Simulation summary

Formula, Space group, Method, Formation enthalpy [eV per atom]
ScAsS4, No. 2, rev-vdW-DF2, -0.87